Calculated properties

Q: What does HSE06 give for EuTiF₆ (Fm3̄m)?
A: The theoretical band gap is 0.82 eV.

Task: estimate the r2SCAN+U result for Fe(SeO₄)F (C2/c).
Answer: distance to the next valence band of its spin 0.06 eV

Task: estimate the r²SCAN result for Ca₂Zn₃Al₅ (P4̄m2).
Answer: interband ε2 (0.5 eV) 23, interband ε2 (0.75 eV) 32, interband ε2 (1 eV) 35, interband ε2 (1.25 eV) 22, interband ε2 (1.5 eV) 25 and interband ε2 (2 eV) 32

Task: estimate the r²SCAN result for LaInO3 (P21/m).
Answer: hole mass (along b) 1.0 m_e, hole mass (along [101]) 5.3 m_e and hole mass (at 5° from [10−1]) 14 m_e

Task: estimate the r2SCAN+U result for Ca₂NiNb₂O₈ (C2/c).
Answer: quadrupole coupling size (Ni) 8.46 MHz, highest NQR line (Ni) 4.23 MHz, field gradient Vzz (Nb) 3.74 ×10²¹ V/m², field gradient's asymmetry (Nb) 0.69, quadrupole coupling size (Nb) 28.9 MHz and highest NQR line (Nb) 4.63 MHz

Q: What does r²SCAN give for VWIr₆ (P6̄m2)?
A: The colour CIELAB (L*) is 82, the colour CIELAB (a*) is 1, the colour CIELAB (b*) is -3 and the colour CIELAB (C*) is 3.

Task: estimate the r²SCAN result for Ti5Zn2C3 (R-3m).
Answer: permittivity at 633 nm (ε1) 4.2 and permittivity at 633 nm (ε2) 12

Task: estimate the r²SCAN result for Ba₅In₂Ge (I4/mcm).
Answer: site moments (In) 0.05 μB

Task: estimate the r²SCAN result for CrFe2Pd8 (C2/m).
Answer: field gradient Vzz (Cr) 1.05 ×10²¹ V/m², field gradient's asymmetry (Cr) 0.84, quadrupole coupling size (Cr) 3.79 MHz, highest NQR line (Cr) 2.11 MHz, field gradient Vzz (Fe) -1.67 ×10²¹ V/m² and field gradient's asymmetry (Fe) 0.30

Q: What does r²SCAN give for Ca₂Pd₆BAs (Pmmn)?
A: The absorption of a small sphere in water (400 to 700 nm) is 24 μm²/μm³ and the absorption of a small sphere in water (700 to 1350 nm) is 7.2 μm²/μm³.

Task: estimate the r²SCAN result for CaY₄ (I4/m).
Answer: plasma frequency 1.73 eV, rms Fermi velocity 2.11 ×10⁵ m/s, resistivity times mean free path 37.0 ×10⁻¹⁶ Ω m², lowest plasma frequency 1.23 eV, highest plasma frequency 2.43 eV and resistivity times mean free path along best axis 18.6 ×10⁻¹⁶ Ω m²

Q: What does r²SCAN give for MgFe₂B₆ (Immm)?
A: The largest spin moment within a sphere is 1.25 μB.

Task: estimate the r²SCAN result for Y₄AuCSb (Cmcm).
Answer: states at the Fermi level 0.30 per eV per atom

Task: estimate the r²SCAN result for Ti₄In (Immm).
Answer: elastic constant (C44) 91.7 GPa, elastic constant (C55) 11.4 GPa and elastic constant (C66) 94.0 GPa

Q: What does r²SCAN give for LaMg₂AgAu₄ (R3̄m)?
A: The resistivity times mean free path along worst axis is 23.3 ×10⁻¹⁶ Ω m².

Task: estimate the r2SCAN+rVV10 result for MgWO₃(TeO₃) (R3).
Answer: bulk modulus 47 GPa